r²SCAN run on CoNiGe2 (Pmc21) (remark: doubtful: it includes the strain energy of another functional's geometry) finished: ΔH_f = -0.18 eV per atom
PET-OMat-S (machine-learned potential) run on Hf2S2SeTe (P3m1) (remark: doubtful: it includes the strain energy of another functional's geometry) finished: ΔH_f = -1.30 eV per atom
AM05 run on ZrVP2Cl2, two-dimensional (2D) nanosheet (remark: doubtful: it includes the strain energy of another functional's geometry) finished: ΔH_f = -0.81 eV per atom
optB88-vdW run on Ba2HgMgO4 (P4/mmm) (remark: doubtful: it includes the strain energy of another functional's geometry) finished: ΔH_f = -2.50 eV per atom
revPBE+D3(BJ) run on InGaAl3Sb5 (Imm2) (remark: doubtful: it includes the strain energy of another functional's geometry) finished: ΔH_f = -0.03 eV per atom
PET-OMat-S (machine-learned potential) run on HfCoPdSi2 (Cmme) finished: ΔH_f = -0.70 eV per atom
r²SCAN run on BaAlGeH (P3m1) finished: ΔH_f = -0.62 eV per atom
PBE+D3(BJ) run on SiPBr (Ima2) finished: ΔH_f = -0.08 eV per atom
PBE run on TlNbSn2 (P6_3mc) finished: ΔH_f = 0.26 eV per atom
r²SCAN run on ordered Hf0.25Ti0.75Si (Pm) (remark: doubtful: it includes the strain energy of another functional's geometry) finished: ΔH_f = -0.79 eV per atom
PBEsol run on Nb3VWC5 (R3m) finished: ΔH_f = -0.44 eV per atom
r2SCAN+rVV10 run on ordered LiBr0.5I0.5 (R3m) (remark: doubtful: it includes the strain energy of another functional's geometry) finished: ΔH_f = -1.73 eV per atom